Calculated properties

| Formula | Space group | Functional | Theoretical difference between the direct and fundamental G0W0 band gaps without excitonic effects [eV] |
|---|---|---|---|
| Tl2Ti2O7 | C2/m, #12 | G0W0 from r2SCAN | 0.06 |